Computed values

Q: What does r2SCAN meta-GGA give for an O atom (bonded to 1 In, 1 Ga and 2 Zn; 3.89 Å from the defect) at interstitial H (charge -1; as H on metal; nearest metals Ga at 1.6 Å, Ga at 3.3 Å, Zn at 3.5 Å, Zn at 3.5 Å and Ga at 3.6 Å) in low-density a-InGaZnO4 (ρ = 4.75 g/cm³) (remark: such values missed their lab check; a learned potential made the glass; usually not the lowest form at this charge; includes a lasting rearrangement of the glass)?
A: The electric quadrupole coupling constant C_Q of the O-17 nucleus is -2.33 MHz and the quadrupole asymmetry parameter η is 0.87.